Simulation summary

| crystal | theory | elastic constant C44 [GPa] | Poisson's ratio (Hill average) | longitudinal speed of sound in a polycrystal [km/s] | transverse speed of sound in a polycrystal [km/s] | elastic Debye temperature [K] |
|---|---|---|---|---|---|---|
| WC-type ZrSe | PET-OMAD-S (machine-learned potential) | 117.1 | 0.234 | 5.548 | 3.270 | 401.3 |